{"formula": "wurtzite CoO(0001) with 5.7 bridging OH per nm² (a model of cobalt's native oxide), carrying the product of MoCl5 → MoCl4* + Cl*", "case": "reaction MoCl4* + H2 → MoHCl3* + HCl, lateral cell area 1.40 nm², under 10 Pa of gas", "xc": "transition-state theory on optB88-vdW//r2SCAN+rVV10", "remark": "not checked against measurements; a lower path may exist; a spin crossing wasn't calculated; other bonds change too; the precursor's own reaction is doubtful; this method nearly closes the oxide's gap", "log10 of the backward rate constant (s⁻¹) at 250 °C": 9.0}
{"formula": "bare W(100)", "case": "one impact of a neutral 8 eV He atom, incident along the normal, on a line that passes 1.18 Å from W at the top and 1.37 Å from W 1.5 Å below the top, slab at 0 K, depths below the host's highest atom, negative above it", "xc": "r2SCAN molecular dynamics", "remark": "one trajectory, not a mean", "projectile kinetic energy at 23.8 fs [eV]": 2.29, "projectile kinetic energy at 25.9 fs [eV]": 1.19, "projectile kinetic energy at 37.1 fs [eV]": 3.54, "projectile kinetic energy at 45.8 fs [eV]": 6.01, "projectile kinetic energy at 53.2 fs [eV]": 6.78, "projectile kinetic energy at 60.3 fs [eV]": 6.88}
{"formula": "amorphous In-Zn-O with In:Zn = 1:3", "case": "Zn atom (neighbours O at 1.93, 1.98 and 2.00 Å; H at 1.69 Å; nearest metal Zn at 2.79 Å; 1.69 Å from the defect) at an O vacancy holding two H (charge +2; as one H on metal and a hydroxyl; the missing O was bonded to 1 In and 3 Zn; nearest metals Zn at 1.9 Å, Zn at 1.9 Å, In at 2.4 Å, Zn at 2.5 Å and Zn at 3.0 Å)", "xc": "HSE06 on r2SCAN geometries", "remark": "such values missed their lab check; a learned potential made the glass; the sign means little, as η is near 1", "⁶⁷Zn quadrupolar coupling constant C_Q [MHz]": -11.6, "EFG asymmetry parameter η": 0.89}
{"formula": "gaseous TiClBr", "case": "name: bromochlorotitanium", "xc": "binary-encounter-Bethe (BEB) theory on Hartree-Fock orbitals with an ωB97M-V threshold", "remark": "not checked against measurements; Hartree-Fock's electronic state may differ from DFT's", "maximum total electron-impact ionization cross section [Å²]": 10.7, "E(σ_max) for electron-impact ionization [eV]": 66}
{"formula": "polar o-Hf0.5Zr0.5O2 with 12.5% of the cations replaced by Er and 3.12% of the O sites left vacant as compensation", "case": "unstressed, one Hf14Zr14Er4O62 special quasi-random structure, single-domain, long axis labelled 1, positive 3 along the polarization relative to the fluorite parent phase", "xc": "HSE06", "remark": "not checked against measurements", "elastic stiffness constant C44 [GPa]": 76, "elastic stiffness constant C55 [GPa]": 57, "elastic stiffness constant C66 [GPa]": 97}
{"formula": "NBN/Rh(111) adsorption system", "xc": "r2SCAN+rVV10//rev-vdW-DF2", "remark": "the same calculation in rev-vdW-DF2 missed its lab check; the slab's lower magnetic state isn't used", "formation energy E_f with respect to gaseous NH3, BH3 and H2 [eV]": 0.00}
{"formula": "Ga dangling bond (backed by three N) with Ge in place of the Ga near the interface of Al2SiO5 on GaN(0001)", "case": "0.8 Å inside GaN from interface 1, Al2SiO5/GaN on the (0001) Ga face", "xc": "HSE06", "remark": "one site in one model; this method missed its lab check", "(+2/+1) charge transition level above the VBM of GaN [eV]": 1.15, "(+1/0) charge transition level above the VBM of GaN [eV]": 1.74}
{"formula": "Si(OSiH3)2F-OSiH3 + NH4⁺/F⁻ (aqueous Si–O cleavage, SiO2 cluster model)", "case": "3 additional explicit water molecules, 1 M preassociated etchant, associative pathway", "xc": "ωB97M-V/C-PCM//B3LYP-D4", "remark": "this method missed its lab check; the change with temperature is unreliable", "log10 of the reaction rate per bond in 1/s from the Eyring equation at 80 °C with the preassociated etchant complex at 1 M": -0.7}